DFT results

PBEsol on HSE06 geometries run on c-elemental silicon, Ta at an interstitial site (Taᵢ), charge +2, spin 3/2, about Td symmetry, nucleus: Si with 4 Si at 2.35 to 2.44 Å and 1 Ta at 2.79 Å, 2.79 Å from the atom with the most spin, mean of 6 alike (remark: sensitive to the k-mesh; the isotropic part lacks core polarization) finished: ²⁹Si Fermi contact term = -1.53 MHz, anisotropic ²⁹Si hyperfine constant b (A∥ = a + 2b) = -3.17 MHz